Computed values

We ran PET-MAD-S 1.6 (machine-learned potential) on Al2 As1 In1 (P6$_3$/mmc, #194) (at 2 GPa) and found that its volume per atom is 20.6 A^3/atom.